First-principles data

amorphous InGaZnO₄ generated with a cooling rate of 3 K/ps, O atom (neighbours Zn at 1.95 Å (which has 4 O), In at 2.01 Å (4 O), In at 2.09 Å (5 O)), pristine, quenched model 2
functional: DFT-r2SCAN
remark: not checked against measurements; a learned potential made the glass
O 1s binding energy shift in the initial-state approximation, relative to the O mean in the pristine film: -0.14 eV